Simulation summary

We ran PBE on spinel LiTi2O4 (space group Fd-3m) and found that its DOS near EF (about ±0.4 eV) is 0.354 states/eV per atom.